First-principles data

Within HSEsol, zirconium dialuminide in P6/mmm, No. 191 (-3% uniaxial deformation along [1-100]) is found to have a calculated bandgap of 0.00 eV. Experiment gives unstrained ZrAl2 (P63/mmc) a band gap of 0 eV (a metal, no gap).
Within DFT (PBEsol), Al$_4$As$_3$Sb in Pmm2, No. 25 ((001)-plane biaxial strain: -0.5%) is found to have a lowest zone-centre optic mode frequency (negative when imaginary) of 63.58 cm⁻¹, a directionally averaged lattice thermal conductivity κ$_L$ at 300 K of 35.99 W/m-K and a mean phonon thermal conductivity κ$_{ph}$ at 300 K, excluding phonon-isotope scattering of 36.36 W/m-K.
Within DFT (PBEsol), Cd$_5$HgS$_5$Se in P3m1, No. 156 is found to have a lowest zone-centre optic mode frequency (negative when imaginary) of 19.02 cm⁻¹, a directionally averaged lattice thermal conductivity κ$_L$ at 300 K of 2.850 W/m-K, an in-plane (⊥ c) lattice thermal conductivity at 300 K of 3.528 W/m-K and a mean phonon thermal conductivity κ$_{ph}$ at 300 K, excluding phonon-isotope scattering of 2.932 W/m-K.
Within mTASK, sudovikovite (platinum(IV) selenide) is found to have an electronic DOS in a window of about ±0.4 eV centered on the Fermi energy of 0.135 states/eV per atom.
Ba$_2$LaO$_6$Zr in C2/m, No. 12 (external pressure of 8 GPa) was studied in r2SCAN meta-GGA, where its electronic DOS in a window of about ±0.2 eV centered on the Fermi energy equals 0.832 states/eV per atom.
Ba2AlNbO6 in P4/mmm was studied in HSE06 hybrid DFT, where its calculated lowest direct band-gap energy E$_{dir}$ equals 2.171 eV.
Within PBEsol+SOC, F$_2$LiMn$_3$S$_4$ in P-3m1, No. 164 (-2% uniaxial deformation along [11-20]) is found to have an electronic DOS in a window of about ±0.2 eV centered on the Fermi energy of 0.378 states/eV per atom, a maximum site-projected spin moment of 4.140 μ_B and a largest single-atom μ$_{orb}$ (magnitude) of 0.002 μ_B.
Within SevenNet-l3i5 (machine-learned potential), NaLa2C3O9F in P-6m2 is found to have a bulk modulus B$_0$ of 86 GPa.
SrIr3B2 in P6/mmm was studied in HSE06 hybrid DFT, where its ΔH$_f$ equals -0.64 eV atom⁻¹.
Within DFT (PBEsol), Al$_4$InIr$_5$ in P4/mmm, No. 123 is found to have a stiffness matrix element C33 of 337.5 GPa, a stiffness matrix element C44 of 107.7 GPa, a ν$_{VRH}$ of 0.294, a speed of sound (longitudinal, polycrystalline) of 5.194 km s⁻¹, a v$_t$ (polycrystal) of 2.803 km s⁻¹ and a Debye temperature Θ$_D$ from the average sound velocity of 386.3 K.
Within DFT (PBEsol), Ga$_2$GeSe in I-42d, No. 122 is found to have a V/N of 23.6 Å3/atom.
Si$_3$Sn$_2$ in R-3m, No. 166 was studied in GFN1-xTB (tight binding), where its V/N equals 26.2 Å3/atom.
Within r2SCAN meta-GGA, Al$_2$O$_7$Si$_2$ in C2/m, No. 12 (remark: doubtful) is found to have a direction-averaged hole mass m$_h$ (harmonic mean) of 1.946 m_e.
Within DFT (PBEsol), Lu2B2O4SeS in Cm is found to have a V/N of 17.7 Å3/atom.
Within r²SCAN+D4, Be$_2$SeTe$_3$Zn$_2$ in Cm, No. 8 is found to have a calculated bandgap of 2.01 eV.
Sn2Zn2SSe3 in R3m was studied in r2SCAN meta-GGA, where its effective mass of electrons equals 0.70 m_e.